strained cells' levels (r²SCAN, without spin-orbit coupling) gives InSbTe$_{3}$ in R3m a deformation potential constant for holes of 2.7 eV. strained cells' levels (r²SCAN, without spin-orbit coupling) gives CsPN$_{2}$ in Cmce (temperature: 600, bands: hse06, carriers: holes, doping: 19) a deformation potential constant for holes of 1.5 eV. strained cells' levels (r²SCAN, without spin-orbit coupling) gives sulvanite-type Cu$_{3}$TaS$_{4}$ a deformation potential constant for holes of 0.5 eV. strained cells' levels (r²SCAN, without spin-orbit coupling) predicts that AgZnGaS$_{3}$ in Cc (temperature: 300, bands: hse06, carriers: holes, doping: 19) has a deformation potential constant for holes of 1.7 eV. strained cells' levels (r²SCAN, without spin-orbit coupling) predicts that Ba5(BO3)3(CN) in C2221 has a deformation potential constant for holes of 1.6 eV. strained cells' levels (r²SCAN, without spin-orbit coupling) gives La$_{2}$N$_{2}$S in C2/c a deformation potential constant for holes of 2.4 eV. strained cells' levels (r²SCAN, without spin-orbit coupling) gives CdCN$_{2}$ in R$\bar{3}$m a deformation potential constant for holes of 1.3 eV. strained cells' levels (r²SCAN, without spin-orbit coupling) predicts that Sb$_{2}$TeS$_{2}$ in R$\bar{3}$m has a deformation potential constant for holes of 4.0 eV. strained cells' levels (r²SCAN, without spin-orbit coupling) predicts that KMgBO3 in P213 has a deformation potential constant for holes of 1.8 eV. strained cells' levels (r²SCAN, without spin-orbit coupling) gives Mg$_{2}$HgCdSe$_{4}$ in I$\bar{4}$2m a deformation potential constant for holes of 1.0 eV. strained cells' levels (r²SCAN, without spin-orbit coupling) gives Ag$_{2}$SiTe$_{2}$Se in Cmc2$_{1}$ (temperature: 300, bands: hse06, carriers: holes, doping: 19) a deformation potential constant for holes of 2.6 eV. strained cells' levels (r²SCAN, without spin-orbit coupling) predicts that AgInTeSe in I2$_{1}$2$_{1}$2$_{1}$ has a deformation potential constant for holes of 2.7 eV.